DFT results

zirconium nitride(10-10) surface (No. 194), 8.2 Å film / DFT-LDA (remark: doubtful: it includes the strain energy of another functional's geometry) / surface energy 2.01 J/m2